Computed values

When (dimethylamino)trimethylsilane adsorbed on bare (111) face of copper (slab cell with a surface area of 0.88 nm²) is calculated with optB88-vdW//r2SCAN+rVV10 (remark: not checked against measurements), the molecular adsorption energy (negative if bound) is -0.81 eV.
We ran ωB97M-V//r2SCAN+rVV10 on MoO2Cl2 adsorbed on a full inhibitor layer of 1,3-dimethylimidazol-2-ylidene (bound by IMe + H* → C5H9N2*; 0.7 per nm²) on amorphous SiO2 with 4.1 OH/nm² (slab cell with a surface area of 1.45 nm²) (remark: not checked against measurements; includes a rearrangement of the surface; one patch of a glass that a learned potential made; the slab has a lower form) and found that its molecular adsorption energy (negative if bound) is -1.52 eV.
We ran ωB97M-V//r2SCAN+rVV10 on (cyclopentadienyl)trimethoxohafnium adsorbed on a full inhibitor layer of acetic acid (bound by AcOH + NH2* → C2H3O2* + NH3; 4.3 per nm²), less one molecule per cell, on amorphous Si3N4 with 4.3 NH2 and 4.3 NH per nm² (1.16 nm² cell) (remark: not checked against measurements; one patch of a glass that a learned potential made; the slab has a lower form) and found that its molecular adsorption energy (negative if bound) is -1.14 eV.
When AlCl3 adsorbed on bare (110) face of tungsten (slab cell with a surface area of 1.13 nm²) is calculated with RPBE//r2SCAN+rVV10 (remark: not checked against measurements), the molecular adsorption energy (negative if bound) is -1.38 eV.
When butanethiol adsorbed on NH-covered TiN(111) with one group on every site that the next nitrogen layer would occupy (slab cell with a surface area of 0.93 nm²) is calculated with r2SCAN+rVV10 (remark: not checked against measurements), the molecular adsorption energy (negative if bound) is -0.60 eV.
When tetrakis(dimethylamido)molybdenum adsorbed on amorphous HfO2 with 6.7 OH/nm² (slab cell with a surface area of 1.19 nm²) is calculated with HSE06-D3(BJ)//r2SCAN+rVV10 (remark: not checked against measurements; a structure isn't fully relaxed; one patch of a glass that a learned potential made), the molecular adsorption energy (negative if bound) is -1.39 eV.
When (dimethylamino)trimethylsilane adsorbed on Ru(0001) surface covered by a quarter monolayer of oxygen on hcp sites in a (2×2) pattern (slab cell with a surface area of 1.01 nm²) is calculated with optB88-vdW//r2SCAN+rVV10 (remark: not checked against measurements), the molecular adsorption energy (negative if bound) is -1.03 eV.
We ran RPBE//r2SCAN+rVV10 on trichloro(cyclopentadienyl)hafnium adsorbed on bare (110) face of molybdenum (slab cell with a surface area of 1.12 nm²) (remark: not checked against measurements; the adsorbed molecule has a nearly broken bond) and found that its molecular adsorption energy (negative if bound) is -0.77 eV.